First-principles data

[r2SCAN meta-GGA] monoclinic Zr2Ir2AlGa3 intermetallic [Cm, monoclinic]: mean bond length at the Ga site for 12-fold coordination = 2.892 Å, mean bond length at the Al site for 12-fold coordination = 2.886 Å
[r2SCAN meta-GGA] tetragonal Ti3Ta2NbRu6 intermetallic [P4mm, tetragonal], neutral Ru_Ti (site 3 of 3), simulation box of 24 atoms: DOS near E_F (about ±0.4 eV) = 0.810 states/eV per atom
[r2SCAN meta-GGA] tetragonal Zr4NbZn5 intermetallic [P4/mmm, tetragonal], neutral V_Zn (site 1 of 3), simulation box of 40 atoms: mean radial displacement of the defect's first coordination shell (positive outward) = -0.045 Å, maximum displacement of a host atom from its unrelaxed position = 0.102 Å
[PET-OMat-S (machine-learned potential)] orthorhombic Ag3PTe4 [Pmn21, orthorhombic]: incompressibility = 37 GPa
[MACE-MPA-0+D3(BJ) (machine-learned potential)] monoclinic BaI2O6 [C2/c, monoclinic], K_Ba, 1 of 4 replaced: energy of substitution = 4.47 eV
[DFT-LDA] high-pressure Ama2 lithium tetrahydroborate, neutral Cu_i, 48-atom cell, μ_i = μ_i(pure element) (remark: doubtful: it includes the strain energy of another functional's geometry): formation energy E_f = 2.66 eV
[GGA-PBEsol] Fe2Co intermetallic, thin (001)-oriented layer, ~12 Å thick ({110} of the parent cubic lattice): work function = 4.91 eV
[HISS] MgPtPdAl [F-43m], (110) surface, 4.4 Å film: calculated band gap = 0.00 eV
[r2SCAN meta-GGA] orthorhombic NbPtPd4 intermetallic [Cmmm, orthorhombic]: formation energy from the elements = -0.42 eV atom⁻¹
[r2SCAN meta-GGA] AsP, atomically thin sheet (remark: doubtful): ionisation energy = 6.39 eV
[r2SCAN meta-GGA] RbLiCl2 [Cmcm], neutral Li vacancy, 48-atom cell: cell spin magnetic moment = 1 Bohr magnetons, largest local magnetic moment (spin contribution) = 0.428 Bohr magnetons
[HSE06 hybrid DFT] trigonal zinc niobium fluoride ZnNbF6 (11-20) surface [P312, trigonal], 10.0 Å thick: DOS near E_F (about ±0.2 eV) = 0.558 states/eV per atom